First-principles data

Task: estimate the a mean-field microkinetic model on optB88-vdW//rev-vdW-DF2 (worse than guessing on published processes) result for thermal ALD of NiSi on Ni/Si-terminated NiSi(111) from Ni(iPr-amd)2, then SiH2I2 (doses: 10 Pa for 2 s then 100 Pa for 10 s, with 5 s purges, iPr-amd: N,N'-diisopropylacetamidinate) (remark: this model missed its lab check; growth from the precursor alone may be false; the precursor already loosens a ligand as it lands; the model has no sink for the precursor's carbon, so any that stays limits growth; some by-products' volatility is assumed; no growth of NiSi, with solid C favoured; that may be false, as this functional puts deposition too far uphill).
Answer: net areal density of Ni atoms added per cycle at 200 °C 0.00 atoms/nm² and net areal density of Si atoms added per cycle at 200 °C 0.00 atoms/nm²

Task: estimate the a mean-field microkinetic model on rev-vdW-DF2 (worse than guessing on published processes) result for thermal ALD of Ni2Si on Ni-terminated δ-Ni2Si(100) (axes b < a < c) from NiCp(NO), then Si2Cl6, then H2 (doses: 10 Pa for 2 s then 100 Pa for 10 s then 100 Pa for 10 s, with 5 s purges) (remark: this model missed its lab check; the precursor already loosens a ligand as it lands; the model has no sink for the precursor's carbon, so any that stays limits growth; self-limited growth).
Answer: net areal density of Ni atoms added per cycle at 300 °C 6.4 atoms/nm², net areal density of Si atoms added per cycle at 300 °C 2.5 atoms/nm², net areal density of Ni atoms added per cycle at 400 °C 6.3 atoms/nm² and net areal density of Si atoms added per cycle at 400 °C 2.5 atoms/nm²